First-principles data

Task: estimate the r2SCAN+rVV10 with HSE06 band edges result for Cmcm ZrSi2(001) on I4/mcm BaTe2(100) (remark: this method failed a lab check: a barrier's change between two metals on one substrate).
Answer: n-type SBH 1.11 eV and p-type SBH -0.03 eV